DFT results

formula  case  method  remark  result
thermal ALD of NiSi on Ni/Si-terminated NiSi(111) from Ni(Me-amd)2, then SiH4  doses: 10 Pa for 2 s then 100 Pa for 10 s, with 5 s purges, Me-amd: N,N'-dimethylacetamidinate  a mean-field microkinetic model on RPBE//rev-vdW-DF2 (worse than guessing on published processes)  this model missed its lab check; growth from the precursor alone may be false; the precursor already loosens a ligand as it lands; the model has no sink for the precursor's carbon, so any that stays limits growth; saturation is unsure, as dense layers rebuild the surface; unlimited, CVD-like growth from an endless supply of gas, off the film's composition, with solid C favoured  net Ni growth per cycle at 400 °C 920 atoms/nm²; net Si growth per cycle at 400 °C 92 atoms/nm²
thermal ALD of Ni2Si on Ni-terminated δ-Ni2Si(100) (axes b < a < c) from Ni(iPr-amd)2, then Si2H6  doses: 10 Pa for 2 s then 100 Pa for 10 s, with 5 s purges, iPr-amd: N,N'-diisopropylacetamidinate  a mean-field microkinetic model on rev-vdW-DF2 (worse than guessing on published processes)  this model missed its lab check; growth from the precursor alone may be false; the model has no sink for the precursor's carbon, so any that stays limits growth; saturation is unsure, as dense layers rebuild the surface; unlimited, CVD-like growth from an endless supply of gas, off the film's composition, with solid C favoured; the precursor alone deposits more if its residues can form a compound  net Ni growth per cycle at 400 °C 680 atoms/nm²; net Si growth per cycle at 400 °C 1400 atoms/nm²
NiSi₂ deposition on silicon-terminated NiSi₂(111) by thermal ALD with alternating pulses of Ni[MeC(NMe)2]2 (first) and Si₂H₆  doses: 10 Pa for 2 s then 100 Pa for 10 s, with 5 s purges, Me-amd: N,N'-dimethylacetamidinate  a mean-field microkinetic model on rev-vdW-DF2 (worse than guessing on published processes)  this model missed its lab check; growth from the precursor alone may be false; the precursor already loosens a ligand as it lands; the model has no sink for the precursor's carbon, so any that stays limits growth; saturation is unsure, as dense layers rebuild the surface; self-limited growth, with solid Si3N4 favoured; not yet steady  net Ni growth per cycle at 200 °C 0.21 atoms/nm²; net Si growth per cycle at 200 °C 0.43 atoms/nm²